First-principles data

1. TaNbW2C3 in R3m: GGA-PBEsol density of states within about 0.4 eV of the Fermi level 0.438 states/eV per atom